Calculated properties

We ran HSE06 on the (001) facet of LaRhSi2 (space group Cmcm, #63) (4.2 Å film) and found that its computed band-gap energy is 0.0 eV. When bulk LaRhSi2 (oC16 (CeNiSi2 type), Cmcm) is measured, the band gap is 0 eV (a metal, no gap).

We ran PET-MAD-S 1.6 (machine-learned potential) on LaAg4In8 (space group C2/m, #12) and found that its compression modulus is 64 GPa.

When Ca3ZnN (space group Pm-3m) is calculated with PET-MAD-S 1.6 (machine-learned potential), the heat of formation is -0.6 eV atom⁻¹.

When Si substituting for P in NiAs-type AlP (space group P63/mmc) (1 in 24) is calculated with optB86b-vdW, the electronic density of states near the Fermi level (within about 0.4 eV) is 0.211 states/eV per atom.